| Compound | Symmetry | Theory | Remark | Result |
|---|---|---|---|---|
| HfMn2Ge2 | #139 | r2SCAN meta-GGA | metallic, and in good metals electrons carry most of the heat | bulk over shear modulus 1.84; longitudinal sound speed 4.84 km/s; transverse sound speed 2.72 km/s; mean sound speed 3.02 km/s; Debye temperature 362 K; minimum lattice thermal conductivity 0.92 W/(m K) |
| Ag6Zn5Sn | #10 | r2SCAN meta-GGA | - | permittivity at 633 nm (ε1) -20; permittivity at 633 nm (ε2) 16 |
| RbH3Te | #58 | r2SCAN meta-GGA | - | volume 22 Å³/atom |
| YCu4Zn8 | #139 | r2SCAN meta-GGA | - | bulk modulus 111 GPa |
| Mg2CrBr6 | #12 | r2SCAN+U+rVV10 shifted to the HSE06 gap | - | calculated onset above band gap 1.25 eV; onset of direct absorption at 10 per μm 5.72 eV; direct absorption at 589 nm 0.00 per μm; efficiency of an ideal solar cell 0.5 μm thick by direct absorption 0.4 % |
| CePaS4 | #141 | r2SCAN meta-GGA | - | mean electron mass 5.70 m_e |
| NiPt2 | #139 | r2SCAN meta-GGA | - | states at Fermi level with spin-orbit coupling 0.80 per eV per atom; cohesive energy with spin-orbit coupling 5.06 eV/atom |
| Ca2MgPd4Ga3 | #115 | r2SCAN meta-GGA | - | plasma frequency 4.37 eV; rms Fermi velocity 5.87 ×10⁵ m/s; resistivity times mean free path 16.5 ×10⁻¹⁶ Ω m²; lowest plasma frequency 4.33 eV; highest plasma frequency 4.39 eV; resistivity times mean free path along best axis 15.1 ×10⁻¹⁶ Ω m² |
| LaAgZn2 | #63 | r2SCAN meta-GGA | - | plasma frequency 3.84 eV; rms Fermi velocity 4.45 ×10⁵ m/s; resistivity times mean free path 15.9 ×10⁻¹⁶ Ω m²; lowest plasma frequency 3.38 eV; highest plasma frequency 4.08 eV; resistivity times mean free path along best axis 14.4 ×10⁻¹⁶ Ω m² |
| NiAuSe2 | #194 | r2SCAN meta-GGA | - | interband ε2 (3 eV) 9.3; interband ε2 (5 eV) 7.2 |
| SrCa2Bi2 | #164 | r2SCAN+rVV10 | - | field gradient Vzz (Sr) 0.33 ×10²¹ V/m²; field gradient's asymmetry (Sr) 0.00; quadrupole coupling size (Sr) 2.41 MHz; highest NQR line (Sr) 0.402 MHz; field gradient Vzz (Ca) 0.67 ×10²¹ V/m²; field gradient's asymmetry (Ca) 0.00 |
| RhPt3B2 | #12 | r2SCAN meta-GGA | - | absorption of a small sphere in water (400 to 700 nm) 16 μm²/μm³; absorption of a small sphere in water (700 to 1350 nm) 6.6 μm²/μm³ |
| RbRh(SO4)2 | C2/m | r2SCAN shifted to the HSE06 gap | - | refractive index at 589 nm (at 46° from a) 1.75; refractive index at 589 nm (at 39° from c) 1.79; refractive index at 589 nm (along b) 1.80 |
| Sr2Ag3AuSb4 | #115 | r2SCAN+rVV10 | - | nearest neighbours (Ag–Sb) 2.66 Å; nearest neighbours (Au–Sb) 2.81 Å; nearest neighbours (Sr–Sb) 3.51 Å |
| C4H6AgN3 | #33 | r2SCAN+rVV10 | - | distance to the next valence band 0.01 eV |
| Ca2LaZn6 | #191 | r2SCAN meta-GGA | - | volume 22 Å³/atom |